- (-111)-oriented monoclinic HfO2 after surface hydroxylation (2.3 × 10¹⁴ terminal and 2.3 × 10¹⁴ bridging OH groups/cm²), surface Hf atom (bonded to 6 O, and to O of the adsorbate; 1.8 Å below the adsorbate-free surface's top heavy atom) beside the adsorbed product of the step O-SiH2(NHtBu)* + H2O → O-SiH2(OH)* + tBuNH2 (earlier: SiH2(NHtBu)2 binds at O-H and loses NHtBu as tBuNH2), surface coverage 0.76 nm⁻²: PBEsol ΔSCF on r²SCAN+rVV10 geometries (remark: its lab check passed, but had no case like this; its calibration, in a metal, may not carry over; the product may have lower forms; less sure for a transition metal in a compound) BE(Hf 4f7/2) relative to E_vac of the surface prior to adsorption (single-line experimental calibration) 21.13 eV